Task: estimate the r²SCAN result for Hf7N8Rb (space group No. 187).
Answer: bulk modulus 207 GPa

Q: What does GGA-PBEsol give for As2Co2Tl (space group No. 139)?
A: The bulk modulus is 63 GPa.

Task: estimate the GGA-PBEsol result for Au2In3NiTl3 (space group No. 189).
Answer: bulk modulus 67 GPa

Task: estimate the r²SCAN result for WIr8Pb (space group I4/mmm).
Answer: bulk modulus 139 GPa

Q: What does r²SCAN give for Cr2O12TiZr2 (space group No. 60)?
A: The bulk modulus is 37 GPa.

Task: estimate the r²SCAN result for IrOsP7Si (space group No. 4).
Answer: bulk modulus 167 GPa

Q: What does r²SCAN give for Cr3In2O12 (space group No. 148)?
A: The bulk modulus is 21 GPa.

Task: estimate the r²SCAN result for C2CrTi (space group No. 11).
Answer: bulk modulus 259 GPa

Task: estimate the r2SCAN+rVV10 result for Be3HgI6 (space group No. 148).
Answer: bulk modulus 17 GPa

Task: estimate the r2SCAN+U result for RbKNaFeF6 (space group F-43m).
Answer: bulk modulus 49 GPa

Q: What does r2SCAN+rVV10 give for BeIrSr2 (space group No. 160)?
A: The bulk modulus is 30 GPa.

Q: What does r²SCAN give for AlFeGa2Mn2 (space group No. 65)?
A: The bulk modulus is 112 GPa.

Q: What does r²SCAN give for Co5Pt7 (space group No. 8)?
A: The bulk modulus is 221 GPa.

Q: What does GGA-PBEsol give for AlGeIr3Zr2 (space group No. 160)?
A: The bulk modulus is 196 GPa.

Q: What does r²SCAN give for AlRu7Ti6 (space group No. 148)?
A: The bulk modulus is 230 GPa.

Task: estimate the r²SCAN result for Li11O16P4 (space group No. 11).
Answer: bulk modulus 66 GPa

Task: estimate the r²SCAN result for As4SbSc4Y (space group No. 87).
Answer: bulk modulus 83 GPa

Q: What does r2SCAN+U+rVV10 give for B2Co9O50Si16Ti3 (space group No. 1)?
A: The bulk modulus is 36 GPa.

Q: What does r²SCAN give for BaO6PdSrTi (space group No. 216)?
A: The bulk modulus is 175 GPa.

Q: What does r²SCAN give for Ag2TiAl (space group P2/m)?
A: The bulk modulus is 111 GPa.

Q: What does r2SCAN+rVV10 give for OTl2 (space group No. 194)?
A: The bulk modulus is 31 GPa.

Task: estimate the r²SCAN result for Cu7Sn6 (space group R32).
Answer: bulk modulus 94 GPa

Task: estimate the r²SCAN result for C2KS2Zr3 (space group No. 166).
Answer: bulk modulus 118 GPa

Q: What does r²SCAN give for Au2C2Ta3 (space group No. 166)?
A: The bulk modulus is 229 GPa.